Computed values

GaIn3Sb4 [P-43m, #215] was studied in QSGW with the vertex, where its band gap by QSGW with the vertex equals 0.40 eV and its least direct gap by QSGW with the vertex equals 0.40 eV.
Within QSGW with the vertex, rutile tin dioxide [P42/mnm, #136] is found to have a band gap by QSGW with the vertex of 4.10 eV and a least direct gap by QSGW with the vertex of 4.10 eV. Experiment gives it a band gap of 3.6 eV (n-type) and a band gap of 3.7 eV (rutile).